DFT results

| compound | symmetry | case | method | remark | result | observed |
|---|---|---|---|---|---|---|
| Hf$_2$ZrSnO$_8$ | I-42m | - | r²SCAN | - | average electron effective mass 0.95 m_0 | - |
| La$_4$InTe$_2$S | I4/mmm | - | PET-OMat-S (machine-learned potential) | - | formation energy from the elements -1.4 eV per atom | - |
| Cd6S2Se3Te | Pm | +1.6% uniaxial strain along [001] | r²SCAN | - | average electron effective mass 0.10 m_0 | - |
| RuN$_3$O$_3$Br | P6$_3$mc | - | HSE06+D3 | doubtful | harmonic average of the effective mass of holes over crystal directions 2.288 m_0 | - |
| NiIn$_5$ | I4/mcm | - | GGA-PBEsol | - | cell volume per atom 21 Å³/atom | - |
| Tl$_2$CdSiS$_4$ | I-42m | - | HSE | - | calculated minimum direct energy gap 1.747 eV; harmonic average of the effective mass of holes over crystal directions 0.731 m_0 | - |
| cotunnite HfO2 | Pnma | -1% uniaxial strain along [010] | GW (G0W0@HSE06) | - | energy at which optical absorption first reaches 10 per micrometre 6.890 eV; reflectivity at 589 nm 14.05 %; 589 nm refractive index 2.199; 589 nm extinction coefficient 0.000; 193 nm refractive index 2.739; 193 nm extinction coefficient 0.042 | unstrained HfO2 (phase not stated): refractive index = 2.122 (at 589 nm) |
| InGa$_3$Al$_2$N$_6$ | C222 | (001)-plane biaxial strain: -3%, cell clamped out of plane | r²SCAN | - | energy relative to the unstrained structure 29.47 meV atom⁻¹; ⟨σ$_∥$⟩ (tension positive) -14.36 GPa | - |
| C₅H₅ClIAs | No. 11 | at 1 GPa | HSE06+D3(BJ) | doubtful | harmonic average of the effective mass of holes over crystal directions 2.188 m_0 | - |
| Co7SnAl4 | P-3m1 | - | GGA-PBEsol | - | formation energy from the elements -0.2 eV per atom | - |
| HgS | P3m1 | - | r²SCAN | - | formation energy from the elements -0.2 eV per atom | HgS (α (cinnabar), P3121): formation enthalpy = -58.2 kJ/mol (298 K) |
| Ti$_3$MoB$_4$ | R-3m | - | r²SCAN | - | DOS near E$_F$ (about ±0.2 eV) 0.388 states/eV per atom | - |